Relaxed structures from a DFT study of the reaction CH3Cl(g) → CH3* + Cl* (dissociative adsorption) at two neighbouring atoms of a step's edge (bare Si and bare Si) on otherwise H-covered 4H-SiC(000-1) with bilayer steps

They can include metastable forms and reference structures, such as a clean host or a free molecule. Learned potentials proposed many of the starting structures, and made any amorphous part.

A slab (C81ClH73Si80), relaxed in r2SCAN+rVV10 with the first 96 atoms held:
235
Lattice="12.2996 0 0 0 21.3035 0 0 0 22.5" pbc="T T F"
H 0 0 6
H 3.075 0 6
H 6.15 0 6
H 9.225 0 6
H 1.537 2.663 6
H 4.612 2.663 6
H 7.687 2.663 6
H 10.762 2.663 6
H 0 5.326 6
H 3.075 5.326 6
H 6.15 5.326 6
H 9.225 5.326 6
H 1.537 7.989 6
H 4.612 7.989 6
H 7.687 7.989 6
H 10.762 7.989 6
H 0 10.652 6
H 3.075 10.652 6
H 6.15 10.652 6
H 9.225 10.652 6
H 1.537 13.315 6
H 4.612 13.315 6
H 7.687 13.315 6
H 10.762 13.315 6
H 0 15.978 6
H 3.075 15.978 6
H 6.15 15.978 6
H 9.225 15.978 6
H 1.537 18.641 6
H 4.612 18.641 6
H 7.687 18.641 6
H 10.762 18.641 6
Si 0 0 7.49
Si 3.075 0 7.49
Si 6.15 0 7.49
Si 9.225 0 7.49
Si 1.537 2.663 7.49
Si 4.612 2.663 7.49
Si 7.687 2.663 7.49
Si 10.762 2.663 7.49
Si 0 5.326 7.49
Si 3.075 5.326 7.49
Si 6.15 5.326 7.49
Si 9.225 5.326 7.49
Si 1.537 7.989 7.49
Si 4.612 7.989 7.49
Si 7.687 7.989 7.49
Si 10.762 7.989 7.49
Si 0 10.652 7.49
Si 3.075 10.652 7.49
Si 6.15 10.652 7.49
Si 9.225 10.652 7.49
Si 1.537 13.315 7.49
Si 4.612 13.315 7.49
Si 7.687 13.315 7.49
Si 10.762 13.315 7.49
Si 0 15.978 7.49
Si 3.075 15.978 7.49
Si 6.15 15.978 7.49
Si 9.225 15.978 7.49
Si 1.537 18.641 7.49
Si 4.612 18.641 7.49
Si 7.687 18.641 7.49
Si 10.762 18.641 7.49
C 0 1.775 8.117
C 3.075 1.775 8.117
C 6.15 1.775 8.117
C 9.225 1.775 8.117
C 1.537 4.438 8.117
C 4.612 4.438 8.117
C 7.687 4.438 8.117
C 10.762 4.438 8.117
C 0 7.101 8.117
C 3.075 7.101 8.117
C 6.15 7.101 8.117
C 9.225 7.101 8.117
C 1.537 9.764 8.117
C 4.612 9.764 8.117
C 7.687 9.764 8.117
C 10.762 9.764 8.117
C 0 12.427 8.117
C 3.075 12.427 8.117
C 6.15 12.427 8.117
C 9.225 12.427 8.117
C 1.537 15.09 8.117
C 4.612 15.09 8.117
C 7.687 15.09 8.117
C 10.762 15.09 8.117
C 0 17.753 8.117
C 3.075 17.753 8.117
C 6.15 17.753 8.117
C 9.225 17.753 8.117
C 1.537 20.416 8.117
C 4.612 20.416 8.117
C 7.687 20.416 8.117
C 10.762 20.416 8.117
Si -0.001 1.779 10.002
Si 3.075 1.779 10.002
Si 6.15 1.78 10.002
Si 9.225 1.78 10.002
Si 1.536 4.439 9.996
Si 4.614 4.443 9.999
Si 7.688 4.447 9.999
Si 10.76 4.442 9.998
Si 3.078 7.091 9.999
Si 6.156 7.118 10.006
Si 9.22 7.106 10.002
Si 12.294 7.102 9.996
Si 1.521 9.765 9.992
Si 4.66 9.759 10.002
Si 7.672 9.755 10.011
Si 10.75 9.76 10
Si 3.081 12.421 9.996
Si 6.157 12.418 10.001
Si 9.219 12.42 10
Si 12.293 12.424 9.997
Si 1.538 15.089 10.007
Si 4.614 15.088 10.008
Si 7.687 15.088 10.009
Si 10.76 15.089 10.008
Si 0 17.747 10.013
Si 3.075 17.746 10.013
Si 6.15 17.746 10.014
Si 9.224 17.747 10.014
Si 1.537 20.422 9.986
Si 4.612 20.422 9.986
Si 7.687 20.422 9.986
Si 10.762 20.422 9.986
C 1.537 0.889 10.591
C 4.612 0.889 10.591
C 7.687 0.889 10.59
C 10.762 0.889 10.591
C -0.001 3.555 10.591
C 3.074 3.556 10.592
C 6.15 3.555 10.592
C 9.225 3.554 10.591
C 1.533 6.218 10.576
C 4.613 6.217 10.575
C 7.689 6.213 10.579
C 10.761 6.216 10.582
C 3.076 8.876 10.64
C 6.155 8.873 10.638
C 9.224 8.873 10.634
C 12.297 8.874 10.63
C 1.537 11.534 10.629
C 4.614 11.531 10.631
C 7.688 11.533 10.633
C 10.761 11.534 10.631
C 0 14.195 10.629
C 3.075 14.193 10.628
C 6.15 14.193 10.629
C 9.225 14.195 10.628
C 0 19.537 10.567
C 3.075 19.537 10.567
C 6.15 19.537 10.567
C 9.225 19.537 10.567
C 1.538 16.867 10.663
C 4.612 16.866 10.664
C 7.687 16.866 10.664
C 10.762 16.867 10.663
H 1.537 0.883 11.692
H 4.613 0.882 11.692
H 7.687 0.883 11.692
H 10.762 0.883 11.692
H 0 3.559 11.693
H 3.071 3.558 11.693
H 6.154 3.558 11.694
H 9.224 3.56 11.692
H 1.519 6.19 11.673
H 4.645 6.236 11.674
H 7.667 6.224 11.679
H 10.758 6.202 11.682
H 0 19.584 11.661
H 3.075 19.584 11.661
H 6.15 19.584 11.661
H 9.225 19.584 11.661
Si 3.093 9.096 12.448
Si 9.211 8.871 12.52
Si 12.281 8.868 12.505
Si 1.533 11.546 12.513
Si 4.629 11.513 12.517
Si 7.686 11.494 12.526
Si 10.753 11.519 12.521
Si 3.077 14.178 12.515
Si 6.151 14.169 12.518
Si 9.224 14.173 12.517
Si 12.298 14.181 12.516
Si 6.186 8.639 12.607
Si 1.537 16.846 12.563
Si 4.613 16.843 12.564
Si 7.686 16.842 12.564
Si 10.762 16.846 12.563
H 0.003 7.469 13.037
H 9.244 7.468 13.04
C 1.527 9.732 13.129
C 4.626 9.72 13.14
C 7.693 9.742 13.123
C 10.764 9.741 13.121
C 3.079 12.402 13.116
C 6.153 12.394 13.124
C 9.223 12.406 13.117
C 12.295 12.402 13.119
C 7.686 15.05 13.116
C 1.538 15.054 13.114
C 4.614 15.05 13.115
C 10.762 15.055 13.115
C 0 17.605 13.312
C 3.076 17.601 13.313
C 6.15 17.601 13.314
C 9.224 17.601 13.313
H 0.001 18.696 13.302
H 3.078 18.692 13.302
H 6.15 18.692 13.302
H 9.221 18.692 13.303
H 4.941 5.644 13.743
Cl 2.896 6.835 13.855
H 7.731 9.73 14.223
H 10.761 9.74 14.22
H 1.557 9.756 14.226
H 4.554 9.759 14.235
H 3.076 12.415 14.217
H 6.152 12.402 14.224
H 9.224 12.412 14.218
H 12.298 12.41 14.22
H 1.538 15.042 14.215
H 4.613 15.039 14.216
H 7.687 15.038 14.216
H 10.762 15.042 14.215
H 0 17.303 14.368
H 3.075 17.299 14.369
H 6.15 17.3 14.37
H 9.225 17.299 14.369
C 4.39 6.097 14.559
H 4.973 6.904 14.987
H 4.047 5.374 15.296

A slab (C81ClH73Si80), relaxed in r2SCAN+rVV10 with the first 96 atoms held:
235
Lattice="12.2996 0 0 0 21.3035 0 0 0 22.5" pbc="T T F"
H 0 0 6
H 3.075 0 6
H 6.15 0 6
H 9.225 0 6
H 1.537 2.663 6
H 4.612 2.663 6
H 7.687 2.663 6
H 10.762 2.663 6
H 0 5.326 6
H 3.075 5.326 6
H 6.15 5.326 6
H 9.225 5.326 6
H 1.537 7.989 6
H 4.612 7.989 6
H 7.687 7.989 6
H 10.762 7.989 6
H 0 10.652 6
H 3.075 10.652 6
H 6.15 10.652 6
H 9.225 10.652 6
H 1.537 13.315 6
H 4.612 13.315 6
H 7.687 13.315 6
H 10.762 13.315 6
H 0 15.978 6
H 3.075 15.978 6
H 6.15 15.978 6
H 9.225 15.978 6
H 1.537 18.641 6
H 4.612 18.641 6
H 7.687 18.641 6
H 10.762 18.641 6
Si 0 0 7.49
Si 3.075 0 7.49
Si 6.15 0 7.49
Si 9.225 0 7.49
Si 1.537 2.663 7.49
Si 4.612 2.663 7.49
Si 7.687 2.663 7.49
Si 10.762 2.663 7.49
Si 0 5.326 7.49
Si 3.075 5.326 7.49
Si 6.15 5.326 7.49
Si 9.225 5.326 7.49
Si 1.537 7.989 7.49
Si 4.612 7.989 7.49
Si 7.687 7.989 7.49
Si 10.762 7.989 7.49
Si 0 10.652 7.49
Si 3.075 10.652 7.49
Si 6.15 10.652 7.49
Si 9.225 10.652 7.49
Si 1.537 13.315 7.49
Si 4.612 13.315 7.49
Si 7.687 13.315 7.49
Si 10.762 13.315 7.49
Si 0 15.978 7.49
Si 3.075 15.978 7.49
Si 6.15 15.978 7.49
Si 9.225 15.978 7.49
Si 1.537 18.641 7.49
Si 4.612 18.641 7.49
Si 7.687 18.641 7.49
Si 10.762 18.641 7.49
C 0 1.775 8.117
C 3.075 1.775 8.117
C 6.15 1.775 8.117
C 9.225 1.775 8.117
C 1.537 4.438 8.117
C 4.612 4.438 8.117
C 7.687 4.438 8.117
C 10.762 4.438 8.117
C 0 7.101 8.117
C 3.075 7.101 8.117
C 6.15 7.101 8.117
C 9.225 7.101 8.117
C 1.537 9.764 8.117
C 4.612 9.764 8.117
C 7.687 9.764 8.117
C 10.762 9.764 8.117
C 0 12.427 8.117
C 3.075 12.427 8.117
C 6.15 12.427 8.117
C 9.225 12.427 8.117
C 1.537 15.09 8.117
C 4.612 15.09 8.117
C 7.687 15.09 8.117
C 10.762 15.09 8.117
C 0 17.753 8.117
C 3.075 17.753 8.117
C 6.15 17.753 8.117
C 9.225 17.753 8.117
C 1.537 20.416 8.117
C 4.612 20.416 8.117
C 7.687 20.416 8.117
C 10.762 20.416 8.117
Si -0.001 1.779 10.002
Si 3.075 1.78 10.002
Si 6.15 1.781 10.002
Si 9.224 1.78 10.002
Si 1.536 4.438 9.995
Si 4.615 4.442 9.998
Si 7.687 4.447 9.999
Si 10.759 4.441 9.998
Si 3.079 7.09 10
Si 6.157 7.119 10.005
Si 9.218 7.105 10.002
Si 12.293 7.1 9.994
Si 1.522 9.765 9.992
Si 4.661 9.758 10.003
Si 7.67 9.755 10.012
Si 10.749 9.761 10
Si 3.082 12.422 9.996
Si 6.157 12.418 10
Si 9.219 12.42 10
Si 12.293 12.425 9.996
Si 1.538 15.089 10.007
Si 4.615 15.088 10.008
Si 7.687 15.088 10.008
Si 10.76 15.089 10.008
Si 0 17.747 10.013
Si 3.076 17.747 10.013
Si 6.15 17.747 10.014
Si 9.224 17.747 10.014
Si 1.538 20.422 9.986
Si 4.613 20.423 9.986
Si 7.687 20.423 9.986
Si 10.762 20.422 9.986
C 1.537 0.889 10.591
C 4.612 0.889 10.591
C 7.687 0.889 10.591
C 10.762 0.889 10.59
C -0.001 3.555 10.591
C 3.075 3.556 10.592
C 6.15 3.555 10.592
C 9.224 3.554 10.591
C 1.532 6.217 10.575
C 4.615 6.216 10.579
C 7.688 6.214 10.579
C 10.761 6.216 10.581
C 3.075 8.876 10.64
C 6.155 8.873 10.638
C 9.223 8.873 10.634
C 12.298 8.873 10.633
C 1.537 11.535 10.628
C 4.614 11.531 10.631
C 7.688 11.532 10.634
C 10.762 11.534 10.631
C 0 14.196 10.628
C 3.075 14.194 10.628
C 6.15 14.193 10.629
C 9.225 14.195 10.628
C 0 19.537 10.567
C 3.075 19.537 10.567
C 6.15 19.537 10.567
C 9.225 19.537 10.567
C 1.538 16.867 10.663
C 4.612 16.866 10.664
C 7.687 16.866 10.664
C 10.762 16.867 10.663
H 1.537 0.883 11.692
H 4.613 0.883 11.692
H 7.687 0.884 11.692
H 10.762 0.883 11.692
H -0.001 3.557 11.692
H 3.074 3.561 11.694
H 6.151 3.563 11.693
H 9.223 3.56 11.692
H 1.505 6.192 11.671
H 4.689 6.218 11.677
H 7.662 6.223 11.68
H 10.755 6.201 11.681
H 0 19.584 11.661
H 3.075 19.584 11.661
H 6.15 19.584 11.661
H 9.225 19.584 11.661
Si 3.093 9.089 12.449
Si 9.209 8.871 12.519
Si 12.28 8.872 12.505
Si 1.535 11.549 12.509
Si 4.63 11.511 12.516
Si 7.685 11.493 12.527
Si 10.752 11.52 12.521
Si 3.077 14.179 12.515
Si 6.151 14.169 12.517
Si 9.224 14.174 12.517
Si 12.298 14.181 12.515
Si 6.184 8.629 12.616
Si 1.538 16.847 12.563
Si 4.614 16.843 12.564
Si 7.687 16.842 12.564
Si 10.762 16.847 12.563
H 9.243 7.468 13.04
H 0.005 7.474 13.052
C 1.528 9.734 13.132
C 4.625 9.721 13.139
C 7.693 9.741 13.126
C 10.763 9.741 13.122
C 3.08 12.401 13.115
C 6.153 12.395 13.124
C 9.223 12.406 13.117
C 12.296 12.401 13.118
C 1.538 15.054 13.114
C 4.614 15.051 13.115
C 7.686 15.05 13.116
C 10.762 15.055 13.115
C 0.001 17.605 13.313
C 3.076 17.602 13.313
C 6.15 17.602 13.314
C 9.224 17.601 13.314
H 0.002 18.696 13.302
H 3.078 18.692 13.302
H 6.15 18.692 13.302
H 9.221 18.692 13.303
Cl 3.119 6.77 13.647
H 7.733 9.729 14.225
H 10.756 9.744 14.221
H 1.549 9.8 14.226
H 4.566 9.769 14.235
H 0 12.411 14.219
H 3.076 12.414 14.216
H 6.152 12.403 14.224
H 9.224 12.412 14.218
H 1.538 15.042 14.215
H 4.613 15.039 14.216
H 7.688 15.038 14.216
H 10.762 15.042 14.215
H 0 17.303 14.369
H 3.075 17.299 14.369
H 6.15 17.3 14.37
H 9.225 17.299 14.37
H 1.408 7.524 15.088
C 2.446 7.246 15.237
H 3.041 8.074 15.613
H 2.539 6.375 15.877

A slab (C81ClH73Si80), relaxed in r2SCAN+rVV10 with the first 96 atoms held:
235
Lattice="12.2996 0 0 0 21.3035 0 0 0 22.5" pbc="T T F"
H 0 0 6
H 3.075 0 6
H 6.15 0 6
H 9.225 0 6
H 1.537 2.663 6
H 4.612 2.663 6
H 7.687 2.663 6
H 10.762 2.663 6
H 0 5.326 6
H 3.075 5.326 6
H 6.15 5.326 6
H 9.225 5.326 6
H 1.537 7.989 6
H 4.612 7.989 6
H 7.687 7.989 6
H 10.762 7.989 6
H 0 10.652 6
H 3.075 10.652 6
H 6.15 10.652 6
H 9.225 10.652 6
H 1.537 13.315 6
H 4.612 13.315 6
H 7.687 13.315 6
H 10.762 13.315 6
H 0 15.978 6
H 3.075 15.978 6
H 6.15 15.978 6
H 9.225 15.978 6
H 1.537 18.641 6
H 4.612 18.641 6
H 7.687 18.641 6
H 10.762 18.641 6
Si 0 0 7.49
Si 3.075 0 7.49
Si 6.15 0 7.49
Si 9.225 0 7.49
Si 1.537 2.663 7.49
Si 4.612 2.663 7.49
Si 7.687 2.663 7.49
Si 10.762 2.663 7.49
Si 0 5.326 7.49
Si 3.075 5.326 7.49
Si 6.15 5.326 7.49
Si 9.225 5.326 7.49
Si 1.537 7.989 7.49
Si 4.612 7.989 7.49
Si 7.687 7.989 7.49
Si 10.762 7.989 7.49
Si 0 10.652 7.49
Si 3.075 10.652 7.49
Si 6.15 10.652 7.49
Si 9.225 10.652 7.49
Si 1.537 13.315 7.49
Si 4.612 13.315 7.49
Si 7.687 13.315 7.49
Si 10.762 13.315 7.49
Si 0 15.978 7.49
Si 3.075 15.978 7.49
Si 6.15 15.978 7.49
Si 9.225 15.978 7.49
Si 1.537 18.641 7.49
Si 4.612 18.641 7.49
Si 7.687 18.641 7.49
Si 10.762 18.641 7.49
C 0 1.775 8.117
C 3.075 1.775 8.117
C 6.15 1.775 8.117
C 9.225 1.775 8.117
C 1.537 4.438 8.117
C 4.612 4.438 8.117
C 7.687 4.438 8.117
C 10.762 4.438 8.117
C 0 7.101 8.117
C 3.075 7.101 8.117
C 6.15 7.101 8.117
C 9.225 7.101 8.117
C 1.537 9.764 8.117
C 4.612 9.764 8.117
C 7.687 9.764 8.117
C 10.762 9.764 8.117
C 0 12.427 8.117
C 3.075 12.427 8.117
C 6.15 12.427 8.117
C 9.225 12.427 8.117
C 1.537 15.09 8.117
C 4.612 15.09 8.117
C 7.687 15.09 8.117
C 10.762 15.09 8.117
C 0 17.753 8.117
C 3.075 17.753 8.117
C 6.15 17.753 8.117
C 9.225 17.753 8.117
C 1.537 20.416 8.117
C 4.612 20.416 8.117
C 7.687 20.416 8.117
C 10.762 20.416 8.117
Si 0 1.779 10.002
Si 3.074 1.779 10.003
Si 6.15 1.779 10.003
Si 9.225 1.778 10.002
Si 1.535 4.439 9.996
Si 4.611 4.436 9.993
Si 7.688 4.438 9.996
Si 10.762 4.441 9.999
Si 3.07 7.092 9.998
Si 6.15 7.098 10.001
Si 9.226 7.105 9.999
Si 12.297 7.103 9.997
Si 4.621 9.75 10.015
Si 1.535 9.759 10.005
Si 7.685 9.757 10.008
Si 10.763 9.765 9.998
Si 0 12.426 9.997
Si 3.077 12.423 9.997
Si 6.151 12.423 9.998
Si 9.224 12.425 9.998
Si 1.539 15.092 10.007
Si 4.613 15.091 10.008
Si 7.687 15.091 10.008
Si 10.762 15.092 10.007
Si 0 17.749 10.013
Si 3.076 17.748 10.013
Si 6.15 17.748 10.013
Si 9.225 17.749 10.013
Si 1.538 20.423 9.986
Si 4.612 20.423 9.986
Si 7.687 20.423 9.986
Si 10.762 20.423 9.986
C 1.537 0.889 10.591
C 4.612 0.889 10.591
C 7.687 0.889 10.591
C 10.762 0.888 10.591
C 3.073 3.554 10.59
C 6.15 3.555 10.59
C 9.225 3.553 10.591
C 12.298 3.553 10.591
C 1.529 6.212 10.571
C 4.609 6.209 10.563
C 7.691 6.212 10.577
C 10.761 6.216 10.583
C 9.228 8.878 10.63
C 12.298 8.876 10.631
C 1.539 11.536 10.627
C 4.614 11.531 10.629
C 7.687 11.535 10.629
C 10.763 11.538 10.628
C 0.001 14.199 10.627
C 3.076 14.196 10.628
C 6.15 14.196 10.628
C 9.225 14.198 10.627
C 0 19.538 10.567
C 3.075 19.538 10.567
C 6.15 19.538 10.567
C 9.225 19.538 10.567
C 3.073 8.859 10.665
C 6.154 8.856 10.666
C 1.538 16.869 10.663
C 4.613 16.868 10.663
C 7.687 16.869 10.663
C 10.763 16.87 10.662
H 1.537 0.883 11.692
H 4.612 0.883 11.692
H 7.687 0.883 11.692
H 10.762 0.883 11.692
H 0.002 3.559 11.692
H 3.074 3.563 11.692
H 6.148 3.559 11.692
H 9.224 3.557 11.692
H 1.523 6.193 11.668
H 4.577 6.186 11.656
H 7.702 6.188 11.673
H 10.764 6.203 11.682
H 0 19.585 11.661
H 3.075 19.586 11.66
H 6.15 19.585 11.661
H 9.225 19.585 11.66
Si 3.069 8.923 12.541
Si 9.238 8.894 12.509
Si 12.294 8.881 12.511
Si 1.535 11.539 12.515
Si 4.618 11.527 12.517
Si 7.693 11.53 12.518
Si 10.765 11.536 12.518
Si 0.001 14.188 12.515
Si 3.077 14.183 12.516
Si 6.151 14.182 12.517
Si 9.227 14.187 12.516
Si 6.17 8.844 12.57
Si 1.539 16.852 12.563
Si 4.614 16.85 12.564
Si 7.688 16.852 12.564
Si 10.763 16.855 12.563
H 9.282 7.494 13.033
H 12.275 7.487 13.042
C 4.618 9.747 13.128
C 1.528 9.763 13.122
C 7.703 9.763 13.123
C 10.769 9.764 13.119
C 0.001 12.417 13.114
C 3.078 12.407 13.114
C 6.153 12.407 13.116
C 9.228 12.416 13.114
C 1.54 15.06 13.114
C 4.614 15.058 13.115
C 7.688 15.06 13.115
C 10.764 15.064 13.113
H 5.707 6.376 13.172
C 0.002 17.611 13.311
C 3.077 17.609 13.312
C 6.15 17.61 13.312
C 9.225 17.611 13.312
H 0.004 18.702 13.301
H 3.079 18.7 13.299
H 6.149 18.7 13.299
H 9.223 18.702 13.3
C 6.284 7.222 13.533
H 7.324 6.914 13.637
Cl 2.996 7.067 13.564
H 1.525 9.765 14.221
H 4.602 9.765 14.228
H 7.723 9.768 14.223
H 10.766 9.758 14.218
H 0.003 12.42 14.215
H 3.077 12.412 14.215
H 6.152 12.411 14.217
H 9.227 12.42 14.215
H 1.539 15.047 14.215
H 4.613 15.045 14.216
H 7.689 15.047 14.215
H 10.764 15.05 14.214
H 0.001 17.31 14.368
H 3.076 17.309 14.368
H 6.15 17.31 14.369
H 9.226 17.31 14.368
H 5.91 7.451 14.536

A slab (C81ClH73Si80), relaxed in r2SCAN+rVV10 with the first 96 atoms held:
235
Lattice="12.2996 0 0 0 21.3035 0 0 0 22.5" pbc="T T F"
H 0 0 6
H 3.075 0 6
H 6.15 0 6
H 9.225 0 6
H 1.537 2.663 6
H 4.612 2.663 6
H 7.687 2.663 6
H 10.762 2.663 6
H 0 5.326 6
H 3.075 5.326 6
H 6.15 5.326 6
H 9.225 5.326 6
H 1.537 7.989 6
H 4.612 7.989 6
H 7.687 7.989 6
H 10.762 7.989 6
H 0 10.652 6
H 3.075 10.652 6
H 6.15 10.652 6
H 9.225 10.652 6
H 1.537 13.315 6
H 4.612 13.315 6
H 7.687 13.315 6
H 10.762 13.315 6
H 0 15.978 6
H 3.075 15.978 6
H 6.15 15.978 6
H 9.225 15.978 6
H 1.537 18.641 6
H 4.612 18.641 6
H 7.687 18.641 6
H 10.762 18.641 6
Si 0 0 7.49
Si 3.075 0 7.49
Si 6.15 0 7.49
Si 9.225 0 7.49
Si 1.537 2.663 7.49
Si 4.612 2.663 7.49
Si 7.687 2.663 7.49
Si 10.762 2.663 7.49
Si 0 5.326 7.49
Si 3.075 5.326 7.49
Si 6.15 5.326 7.49
Si 9.225 5.326 7.49
Si 1.537 7.989 7.49
Si 4.612 7.989 7.49
Si 7.687 7.989 7.49
Si 10.762 7.989 7.49
Si 0 10.652 7.49
Si 3.075 10.652 7.49
Si 6.15 10.652 7.49
Si 9.225 10.652 7.49
Si 1.537 13.315 7.49
Si 4.612 13.315 7.49
Si 7.687 13.315 7.49
Si 10.762 13.315 7.49
Si 0 15.978 7.49
Si 3.075 15.978 7.49
Si 6.15 15.978 7.49
Si 9.225 15.978 7.49
Si 1.537 18.641 7.49
Si 4.612 18.641 7.49
Si 7.687 18.641 7.49
Si 10.762 18.641 7.49
C 0 1.775 8.117
C 3.075 1.775 8.117
C 6.15 1.775 8.117
C 9.225 1.775 8.117
C 1.537 4.438 8.117
C 4.612 4.438 8.117
C 7.687 4.438 8.117
C 10.762 4.438 8.117
C 0 7.101 8.117
C 3.075 7.101 8.117
C 6.15 7.101 8.117
C 9.225 7.101 8.117
C 1.537 9.764 8.117
C 4.612 9.764 8.117
C 7.687 9.764 8.117
C 10.762 9.764 8.117
C 0 12.427 8.117
C 3.075 12.427 8.117
C 6.15 12.427 8.117
C 9.225 12.427 8.117
C 1.537 15.09 8.117
C 4.612 15.09 8.117
C 7.687 15.09 8.117
C 10.762 15.09 8.117
C 0 17.753 8.117
C 3.075 17.753 8.117
C 6.15 17.753 8.117
C 9.225 17.753 8.117
C 1.537 20.416 8.117
C 4.612 20.416 8.117
C 7.687 20.416 8.117
C 10.762 20.416 8.117
Si 0 1.78 10.002
Si 3.074 1.78 10.002
Si 6.15 1.778 10.001
Si 9.225 1.779 10.002
Si 1.537 4.447 9.999
Si 4.61 4.442 9.998
Si 7.689 4.439 9.995
Si 10.764 4.442 9.998
Si 0.005 7.106 10.002
Si 3.068 7.119 10.006
Si 6.147 7.09 9.999
Si 9.23 7.101 9.996
Si 1.552 9.756 10.011
Si 4.565 9.759 10.003
Si 7.704 9.765 9.993
Si 10.774 9.761 10
Si 0.005 12.42 10
Si 3.068 12.419 10
Si 6.144 12.422 9.996
Si 9.231 12.425 9.997
Si 1.537 15.088 10.008
Si 4.61 15.088 10.008
Si 7.687 15.089 10.007
Si 10.764 15.089 10.008
Si 0 17.747 10.014
Si 3.075 17.747 10.014
Si 6.149 17.747 10.013
Si 9.225 17.747 10.013
Si 1.537 20.422 9.986
Si 4.612 20.422 9.986
Si 7.687 20.422 9.986
Si 10.762 20.422 9.986
C 1.537 0.889 10.591
C 4.612 0.889 10.591
C 7.687 0.889 10.591
C 10.762 0.889 10.591
C 0 3.554 10.591
C 3.074 3.555 10.592
C 6.15 3.556 10.591
C 9.225 3.555 10.591
C 1.536 6.214 10.579
C 4.611 6.217 10.575
C 7.691 6.217 10.577
C 10.763 6.216 10.582
C 0.001 8.874 10.634
C 3.069 8.874 10.636
C 6.148 8.874 10.643
C 9.227 8.874 10.63
C 1.537 11.533 10.633
C 4.611 11.532 10.631
C 7.688 11.534 10.629
C 10.763 11.534 10.63
C 0 14.195 10.628
C 3.075 14.194 10.629
C 6.15 14.194 10.628
C 9.225 14.195 10.629
C 0 19.537 10.567
C 3.075 19.537 10.567
C 6.15 19.537 10.567
C 9.225 19.537 10.567
C 1.538 16.867 10.664
C 4.612 16.866 10.664
C 7.687 16.867 10.663
C 10.762 16.867 10.663
H 1.537 0.883 11.692
H 4.612 0.882 11.692
H 7.688 0.882 11.692
H 10.762 0.883 11.692
H 0 3.56 11.692
H 3.07 3.56 11.694
H 6.156 3.554 11.693
H 9.226 3.559 11.693
H 1.558 6.224 11.68
H 4.575 6.229 11.672
H 7.705 6.192 11.674
H 10.766 6.202 11.682
H 0 19.584 11.661
H 3.075 19.584 11.661
H 6.15 19.584 11.661
H 9.225 19.584 11.661
Si 0.014 8.871 12.519
Si 9.245 8.868 12.504
Si 6.128 9.086 12.453
Si 1.539 11.494 12.526
Si 4.596 11.518 12.518
Si 7.691 11.545 12.512
Si 10.772 11.519 12.521
Si 0.001 14.173 12.517
Si 3.073 14.171 12.517
Si 6.149 14.179 12.515
Si 9.226 14.18 12.516
Si 3.043 8.642 12.605
Si 1.538 16.843 12.564
Si 4.611 16.844 12.564
Si 7.687 16.847 12.563
Si 10.762 16.846 12.564
H 9.228 7.47 13.036
H 12.28 7.468 13.04
C 1.533 9.74 13.123
C 4.598 9.729 13.138
C 7.695 9.729 13.128
C 10.761 9.741 13.12
C 0.002 12.405 13.117
C 3.07 12.397 13.123
C 6.147 12.403 13.115
C 9.229 12.4 13.119
C 1.538 15.051 13.115
C 4.611 15.051 13.115
C 7.687 15.054 13.114
C 10.762 15.054 13.115
C 0.001 17.601 13.313
C 3.075 17.602 13.313
C 6.149 17.602 13.313
C 9.225 17.605 13.313
H 0.002 18.692 13.302
H 3.075 18.693 13.301
H 6.148 18.693 13.302
H 9.225 18.696 13.302
H 5.013 4.972 13.796
H 4.045 6.514 13.883
Cl 6.378 6.905 13.87
H 1.496 9.728 14.223
H 10.764 9.74 14.219
H 4.666 9.756 14.234
H 7.668 9.761 14.225
H 0.001 12.411 14.218
H 3.073 12.403 14.224
H 6.15 12.415 14.216
H 9.225 12.409 14.219
H 1.537 15.039 14.216
H 4.612 15.039 14.216
H 7.687 15.042 14.215
H 10.763 15.041 14.215
C 4.895 5.939 14.277
H 0 17.299 14.37
H 3.075 17.301 14.37
H 6.15 17.3 14.369
H 9.225 17.303 14.369
H 4.883 5.853 15.36
